Simulation summary

WC run on Ti2CN (11-20) (R-3m, #166), 6.1 Å film finished: work function = 3.37 eV
HSE06@PBE run on Ga3P3H2 (R3m, #160) finished: calculated widest gap near the Fermi level = 2.247 eV, calculated gap between filled and empty levels = 2.247 eV
DFT (PBE) run on MoWGeSi3 (P4mm, #99), Ge_Mo^0, 24-atom cell finished: mean outward shift of the defect site's first shell of neighbours = 0.064 Å, largest shift of a host atom = 0.097 Å
DFT (PBEsol) run on Ni3PSn2Cl (R3m, #160) finished: density of states within about 0.4 eV of the Fermi level = 0.499 states/eV per atom
DFT (PBE) run on GaInPAs (Cm, #8), S_P (next to 3 Ga and 1 In), 1 in 8 finished: calculated gap between filled and empty levels = 0.000 eV
DFT (PBEsol) run on InLi4Na2Sb (10-10) (R-3m, #166), 4.2 Å film finished: density of states within about 0.2 eV of the Fermi level = 0.300 states/eV per atom
revPBE run on CdZnSeTe (P3m1), (11-20) surface, 4.3 Å film finished: ionization energy = 5.59 eV
DFT (PBE) run on RuPd2NiGe2 (P4/nmm) finished: density of states within about 0.4 eV of the Fermi level = 0.640 states/eV per atom
DFT-LDA run on AlGe2TaO8 (I-4m2) finished: volume = 10.3 Å³ per atom
revPBE run on ZrHf3O8 (P-4m2, #115), Ti_Zr, 1 in 4 (remark: doubtful: it includes the strain energy of another functional's geometry) finished: substitution energy = 1.29 eV
DFT (PBE) run on NbTaLiKO6 (R3, #146) finished: volume = 12.9 Å³ per atom
DFT (PBE) run on wurtzite CuCl (11-20) (P63mc, #186), 7.6 Å film finished: ionization energy = 5.07 eV